DFT results

Within r²SCAN+D3(BJ), monoclinic C<sub>20</sub>H<sub>12</sub>N<sub>4</sub>S<sub>4</sub> (C2/c) (at a pressure of 2 GPa) is found to have a first-shell S bond distance (max.) of 1.733 Å and a volume change of -10.49 %.